Calculations on the complex formed by phosphorus replacing silicon and the hydrogen interstitial in 4H-SiC (4H polytype, Si(h) site, q = +1, S = 1/2, ~C_3v) with r2SCAN on HSE06 geometries (remark: this charge is never the stable one) yield a total spin-up minus spin-down population of the C atoms of 0.35 electrons, a total spin-up minus spin-down population of the H atoms of 0.04 electrons, a total spin-up minus spin-down population of the P atoms of 0.40 electrons and a total spin-up minus spin-down population of the Si atoms of 0.21 electrons. Calculations on the complex formed by carbon replacing oxygen and nitrogen replacing oxygen in α-quartz SiO<sub>2</sub> in #154 (defect charge 0, electron spin 1/2, point symmetry ~C1) with HSE06 yield a total spin-up minus spin-down population of the C atoms of 0.67 electrons, a total spin-up minus spin-down population of the N atoms of 0.17 electrons, a total spin-up minus spin-down population of the O atoms of 0.09 electrons and a total spin-up minus spin-down population of the Si atoms of 0.07 electrons.